Q: What does r2SCAN give for a neutral vacancy on the Nb sublattice (next to 8 Nb) in Nb8Ta [#139] (27-site supercell)?
A: The mean outward shift of the defect site's first shell of neighbours is -0.115 Å and the largest shift of a host atom is 0.133 Å.

Q: What does r2SCAN give for a neutral Co vacancy in Sc4IrCo2 [R-3m] (28-atom cell)?
A: The mean outward shift of the defect site's first shell of neighbours is 0.086 Å and the largest shift of a host atom is 0.325 Å.

Q: What does r2SCAN+rVV10 give for a neutral Sb-on-Te antisite (next to 3 Sb and 3 Sn) in SnSbTe3 [P-1] (30-atom cell)?
A: The mean outward shift of the defect site's first shell of neighbours is -0.069 Å and the largest shift of a host atom is 0.092 Å.

Q: What does r2SCAN give for a neutral Ga-on-P antisite (next to 4 Ga) in InGa2Al3P6 [P3m1] (48-atom cell)?
A: The mean outward shift of the defect site's first shell of neighbours is 0.083 Å and the largest shift of a host atom is 0.095 Å.

Q: What does HSE06 give for a neutral vacancy on the O sublattice (site 3 of 3) in ZrY2O5 [#15] (32-site supercell)?
A: The mean outward shift of the defect site's first shell of neighbours is 0.034 Å and the largest shift of a host atom is 0.053 Å.

Q: What does r2SCAN give for a neutral vacancy on the Sb sublattice (next to 2 Ga and 2 In) in Ga3InAs2Sb2 [#25] (32-site supercell)?
A: The mean outward shift of the defect site's first shell of neighbours is -0.269 Å and the largest shift of a host atom is 0.639 Å.

Task: estimate the r2SCAN result for a neutral vacancy on the Pt sublattice in Ga3PtZr2 [#194] (36-site supercell).
Answer: mean outward shift of the defect site's first shell of neighbours -0.133 Å and largest shift of a host atom 0.149 Å

Task: estimate the r2SCAN result for a neutral Ca vacancy (site 2 of 3) in Ca5Mg [P-6m2] (24-atom cell).
Answer: mean outward shift of the defect site's first shell of neighbours -0.123 Å and largest shift of a host atom 1.084 Å

Q: What does r2SCAN give for a neutral vacancy on the Pd sublattice in PdMgSrSi2 [#119] (25-site supercell)?
A: The mean outward shift of the defect site's first shell of neighbours is 0.185 Å and the largest shift of a host atom is 0.200 Å.

Q: What does r2SCAN give for a neutral Au-on-Pt antisite defect (site 3 of 3) in AuPt3La4 [#25] (32-site supercell)?
A: The mean outward shift of the defect site's first shell of neighbours is 0.053 Å and the largest shift of a host atom is 0.090 Å.

Q: What does r2SCAN give for a neutral Sc-on-Sr antisite in Sr2ScTiO6 [C2/m] (30-atom cell)?
A: The mean outward shift of the defect site's first shell of neighbours is -0.076 Å and the largest shift of a host atom is 0.669 Å.

Q: What does r2SCAN give for a neutral vacancy on the vanadium sublattice (next to 7 Mo and 7 V) in Mo2V3 [#166] (35-site supercell)?
A: The mean outward shift of the defect site's first shell of neighbours is -0.018 Å and the largest shift of a host atom is 0.108 Å.

Task: estimate the r2SCAN+D3(BJ) result for a neutral Nb vacancy in NbS2F2 [P-1] (30-atom cell).
Answer: mean outward shift of the defect site's first shell of neighbours 0.291 Å and largest shift of a host atom 0.759 Å

Q: What does r2SCAN give for a neutral vacancy on the Sr sublattice in TaInSr2O6 [#12] (30-site supercell)?
A: The mean outward shift of the defect site's first shell of neighbours is 0.263 Å and the largest shift of a host atom is 0.314 Å.

Task: estimate the r2SCAN result for a neutral vacancy on the Ga sublattice in AlGaZr4 [#124] (24-site supercell).
Answer: mean outward shift of the defect site's first shell of neighbours 0.003 Å and largest shift of a host atom 0.055 Å

Task: estimate the r2SCAN result for a neutral vacancy on the Pd sublattice (site 2 of 4) in Bi2Pd5 [#2] (28-site supercell).
Answer: mean outward shift of the defect site's first shell of neighbours -0.023 Å and largest shift of a host atom 0.057 Å